surface reaction SiHCl3(ad) → SiCl3(ad) + H(ad) on the Si termination of C54-TiSi2(111) in the presence of 8.8 preadsorbed Br atoms per nm², 1.36 nm² cell; rev-vdW-DF2 (remark: the layer has a lower arrangement that the search missed; the surface itself rearranges; the search may have missed a lower arrangement of the layer; may include a further rebuilding of the surface; the layer is metastable); length of the breaking Si-H bond in the transition state 2.60 Å; magnitude of the imaginary frequency at the transition state in the rigid-slab approximation 614 1/cm; total net Bader charge of the adsorbed species in the TS geometry -0.67 e; zero-point energy contribution to the forward activation barrier -0.10 eV
H-elimination step SiH3N(C(CH3)(NCH3))(CH3)(ad) → SiH2N(C(CH3)(NCH3))(CH3)(ad) + H(ad) on the Co/Si termination of CoSi2(110); rev-vdW-DF2 (remark: it probably has a faster way to split); length of the breaking Si-H bond in the transition state 1.54 Å; magnitude of the imaginary frequency at the transition state in the rigid-slab approximation 260 1/cm; total net Bader charge of the adsorbed species in the TS geometry -0.26 e; zero-point energy contribution to the forward activation barrier -0.05 eV
the reaction SiH* → H* + Si* on Pt(111); rev-vdW-DF2; length of the breaking Si-H bond in the transition state 1.55 Å; magnitude of the imaginary frequency at the transition state in the rigid-slab approximation 764 1/cm; total net Bader charge of the adsorbed species in the TS geometry 1.15 e; zero-point energy contribution to the forward activation barrier -0.05 eV
SiH3–H bond-breaking step SiH4* → SiH3* + H* on Ni-terminated δ-Ni2Si(100) (b < a < c) with 13.4 Si nm⁻² preadsorbed, 1.05 nm² cell; rev-vdW-DF2 (remark: the surface itself rearranges); length of the breaking Si-H bond in the transition state 1.78 Å; magnitude of the imaginary frequency at the transition state in the rigid-slab approximation 350 1/cm; total net Bader charge of the adsorbed species in the TS geometry -0.30 e; zero-point energy contribution to the forward activation barrier -0.07 eV
reaction Si3H8* → SiH3SiHSiH3* + H* on Si-terminated NiSi2(111) precovered with 7.8 CO per nm², 1.15 nm² cell; rev-vdW-DF2 (remark: the layer has a lower arrangement that the search missed; counts from the reactant's rearranged layer; the top may be too high, as its layer is in a higher form than the reactant's; the layer is metastable); length of the breaking Si-H bond in the transition state 1.69 Å; magnitude of the imaginary frequency at the transition state in the rigid-slab approximation 147 1/cm; total net Bader charge of the adsorbed species in the TS geometry -0.13 e; zero-point energy contribution to the forward activation barrier -0.08 eV
dissociation of adsorbed SiH3CH3 into adsorbed SiH2CH3 and H on Cl-covered, Si-terminated tetragonal WSi2(112) (8.0 Cl nm⁻²), 1.24 nm² cell; rev-vdW-DF2 (remark: the layer has a lower arrangement that the search missed; the surface itself rearranges; counts from the reactant's rearranged layer; the top may be too high, as its layer is in a higher form than the reactant's; may include a further rebuilding of the surface); length of the breaking Si-H bond in the transition state 2.12 Å; magnitude of the imaginary frequency at the transition state in the rigid-slab approximation 747 1/cm; total net Bader charge of the adsorbed species in the TS geometry -0.18 e; zero-point energy contribution to the forward activation barrier -0.04 eV
*SiH2I2 → *SiHI2 + *H on the Si/Ti-terminated Ti5Si3(0001) facet; rev-vdW-DF2 (remark: the program warned about an electronic state; the barrier may be too low, as DFT didn't follow the whole path; it probably has a faster way to split); length of the breaking Si-H bond in the transition state 2.57 Å; magnitude of the imaginary frequency at the transition state in the rigid-slab approximation 98 1/cm; total net Bader charge of the adsorbed species in the TS geometry -1.27 e; zero-point energy contribution to the forward activation barrier -0.08 eV
SiH2Cl2* → SiHCl2* + H* on I-precovered, Si-terminated Mo3Si(110) (5.9 I/nm²), 1.35 nm² cell; rev-vdW-DF2; length of the breaking Si-H bond in the transition state 1.87 Å; magnitude of the imaginary frequency at the transition state in the rigid-slab approximation 302 1/cm; total net Bader charge of the adsorbed species in the TS geometry -0.41 e; zero-point energy contribution to the forward activation barrier -0.08 eV
the reaction SiHCl3* → SiCl3* + H* on Si-terminated ZrSi2(021) (axes c < a < b); rev-vdW-DF2; length of the breaking Si-H bond in the transition state 1.60 Å; magnitude of the imaginary frequency at the transition state in the rigid-slab approximation 64 1/cm; total net Bader charge of the adsorbed species in the TS geometry -0.36 e; zero-point energy contribution to the forward activation barrier -0.03 eV
SiH2F(ads) → SiHF(ads) + H(ads) on HfSi(210) (Si termination, b < c < a setting); rev-vdW-DF2; length of the breaking Si-H bond in the transition state 2.04 Å; magnitude of the imaginary frequency at the transition state in the rigid-slab approximation 714 1/cm; total net Bader charge of the adsorbed species in the TS geometry -0.72 e; zero-point energy contribution to the forward activation barrier -0.09 eV
dissociation of adsorbed SiH4 into adsorbed SiH3 and H on Cl-covered, Si-terminated tetragonal MoSi2(112) (4.8 Cl nm⁻²), 1.24 nm² cell; rev-vdW-DF2 (remark: the saddle has no imaginary mode on a rigid slab); length of the breaking Si-H bond in the transition state 1.86 Å; total net Bader charge of the adsorbed species in the TS geometry -0.05 e; zero-point energy contribution to the forward activation barrier -0.03 eV
the reaction SiH2Cl2* → SiHCl2* + H* on Sc/Si-terminated ScSi(010) (axes c < a < b); rev-vdW-DF2 (remark: a much lower path may exist; it probably has a faster way to split; DFT didn't follow the whole path; a reactant or product has no intact minimum); length of the breaking Si-H bond in the transition state 1.49 Å; magnitude of the imaginary frequency at the transition state in the rigid-slab approximation 159 1/cm; total net Bader charge of the adsorbed species in the TS geometry -0.39 e; zero-point energy contribution to the forward activation barrier -0.01 eV